The (010) surface plane of cerium cobalt carbide (CeCoC2) (Cc, No. 9) (slab thickness = 13.0 Å) was studied in PBEsol, where its WF equals 3.12 eV. The (100) surface of IrPt4Pd3 (I4/mmm) (9.7 Å film) was studied in LDA, where its WF equals 5.70 eV. Within HSE06, the (10-11) surface of Cu2HfP2 (P-3m1) (8.6 Å film) is found to have a WF of 5.47 eV. Within WC, a (0001)-oriented film of NbAu4 intermetallic (roughly 12 Å in thickness, a {111} face of the cubic parent, outermost gold substituted with mercury) is found to have a WF of 4.37 eV.